SrMg2Cu2Sn2 in R-3m was studied in DFT (PBEsol), where its frequency of the lowest Γ-point optical mode (negative values denote imaginary frequencies) equals 32.27 cm-1.
TiRh8 in I4/mmm, tetragonal was studied in PET-OMAD-S (machine-learned potential), where its frequency of the lowest Γ-point optical mode (negative values denote imaginary frequencies) equals 141.7 cm-1.
Ta2Nb5Co6 in R-3m was studied in DFT (PBEsol), where its frequency of the lowest Γ-point optical mode (negative values denote imaginary frequencies) equals 83.15 cm-1.
Within BEEF-vdW, Mg6Si2N in Fm-3m, cubic is found to have a frequency of the lowest Γ-point optical mode (negative values denote imaginary frequencies) of 20.46 cm-1.
Within DFT (PBEsol), Ca4PdAu2Ag in R-3m, rhombohedral is found to have a frequency of the lowest Γ-point optical mode (negative values denote imaginary frequencies) of 43.07 cm-1.
Within PET-OMat-S (machine-learned potential), Ti5Ni7 in P-3m1, trigonal is found to have a frequency of the lowest Γ-point optical mode (negative values denote imaginary frequencies) of 76.83 cm-1.
Within PET-OMAD-S (machine-learned potential), BaCaZn2Ge2 in P-3m1, trigonal is found to have a frequency of the lowest Γ-point optical mode (negative values denote imaginary frequencies) of 66.36 cm-1.
Sc2MoO6 in P42/mnm, tetragonal was studied in MACE-MPA-0 (machine-learned potential), where its frequency of the lowest Γ-point optical mode (negative values denote imaginary frequencies) equals 73.42 cm-1.
Within DFT-LDA, Sn3S4Se2 in C2/m, monoclinic is found to have a frequency of the lowest Γ-point optical mode (negative values denote imaginary frequencies) of 58.27 cm-1.
Within PET-OMat-S (machine-learned potential), Ca3AuIn3Ge2 in P-62m, hexagonal is found to have a frequency of the lowest Γ-point optical mode (negative values denote imaginary frequencies) of 72.00 cm-1.
Within DFT (PBEsol), CdZn4Se2Te3 in R3m is found to have a frequency of the lowest Γ-point optical mode (negative values denote imaginary frequencies) of 25.13 cm-1.
Within DFT (PBEsol), Mg2YPd in Cmcm, orthorhombic is found to have a frequency of the lowest Γ-point optical mode (negative values denote imaginary frequencies) of 71.86 cm-1.
Within PET-OMat-S (machine-learned potential), Pt2Cu5 in C2/c, monoclinic is found to have a frequency of the lowest Γ-point optical mode (negative values denote imaginary frequencies) of 67.49 cm-1.
HfNbTi2C4 in Cm was studied in DFT (PBEsol), where its frequency of the lowest Γ-point optical mode (negative values denote imaginary frequencies) equals 176.4 cm-1.
Within PET-OMat-S (machine-learned potential), Pd3Se in Cmcm is found to have a frequency of the lowest Γ-point optical mode (negative values denote imaginary frequencies) of 61.48 cm-1.
Within DFT (PBEsol), Ir4PtAl5 in P4/mmm is found to have a frequency of the lowest Γ-point optical mode (negative values denote imaginary frequencies) of 46.79 cm-1.
Al3B5N5P3 in Cm, monoclinic was studied in PET-MAD-S 1.6+D3(BJ) (machine-learned potential), where its frequency of the lowest Γ-point optical mode (negative values denote imaginary frequencies) equals 79.47 cm-1.
Mg3ZnAl3 in P63/m, hexagonal was studied in PET-MAD-S 1.6 (machine-learned potential), where its frequency of the lowest Γ-point optical mode (negative values denote imaginary frequencies) equals 85.51 cm-1.
Within PET-MAD-S 1.6 (machine-learned potential), Zr3RhPd2Al3 in P-62m, hexagonal (remark: doubtful: it relaxed to a cell whose proportions differ from the given one's by over 8%) is found to have a frequency of the lowest Γ-point optical mode (negative values denote imaginary frequencies) of 108.7 cm-1.
Within DFT (PBEsol), Ru3RhCo3 in R3m, rhombohedral is found to have a frequency of the lowest Γ-point optical mode (negative values denote imaginary frequencies) of 71.49 cm-1.
Within DFT (PBEsol), Y5RhPd4 in P4/mmm is found to have a frequency of the lowest Γ-point optical mode (negative values denote imaginary frequencies) of 38.44 cm-1.
Within rVV10, Sc4C2F3 in P-3m1, trigonal is found to have a frequency of the lowest Γ-point optical mode (negative values denote imaginary frequencies) of 52.93 cm-1.
Within DFT (PBEsol), Sc3Pt2Ag3 in P-62m is found to have a frequency of the lowest Γ-point optical mode (negative values denote imaginary frequencies) of 69.64 cm-1.
Li5CuO4 in P-1, triclinic was studied in DFT (PBEsol), where its frequency of the lowest Γ-point optical mode (negative values denote imaginary frequencies) equals 164.7 cm-1.